Simulation summary

crystal & symmetry & theory & energy of formation [eV/atom] \\
\hline
LaSc3 & Imm2 & r²SCAN & 0.10 \\
Ag$_2$Cd(CO$_3$)$_2$ & R$\bar{3}$ & r²SCAN & -1.11 \\
BaSr12 & I4/m & r²SCAN & 0.00 \\
V4Ga2C & Fd-3m & r²SCAN & -0.36 \\
Sb$_7$O$_5$F$_{11}$ & C2 & r²SCAN & -2.09 \\
ZnAl$_2$Se$_4$ & P$\bar{4}$2m & r²SCAN & -0.98 \\
Sr$_2$TiWO$_6$ & P$\bar{1}$ & r2SCAN+U & -3.03 \\
Y$_2$Rh & C2/m & r²SCAN & -0.63 \\
Y$_5$IrS$_4$ & I4/mmm & r²SCAN & -1.96 \\
Pd$_3$Pt$_2$Cu$_3$ & Immm & r²SCAN & -0.10 \\
Cr2B & C2/m & r²SCAN & -0.17 \\
TlHg3Sb2Br3 & Pbcm & r2SCAN+rVV10 & -0.46 \\
La$_2$YZnO & P4/mmm & r²SCAN & -1.33 \\
BaAg3Al & Cmcm & r²SCAN & -0.19 \\
CaCu$_2$F$_6$ & I4/mmm & r²SCAN & -2.57 \\
Gd$_3$N$_2$S & P$\bar{3}$m1 & r²SCAN & -1.95 \\
Rb$_3$KCaCl$_6$ & R$\bar{3}$c & r2SCAN+rVV10 & -2.46 \\
ScZr5Ni6 & Immm & r²SCAN & -0.34 \\
CaGeSi & R3m & r²SCAN & -0.48 \\
TeSe & Fddd & r2SCAN+rVV10 & 0.17 \\
Sr$_2$Pd$_4$SnAs$_3$ & P$\bar{4}$m2 & r²SCAN & -0.80 \\
TaCrGe & Pnma & r²SCAN & -0.24 \\
TiRhZn6 & P-6m2 & r²SCAN & -0.23 \\
CsNbO3 & P-1 & r²SCAN & -2.73 \\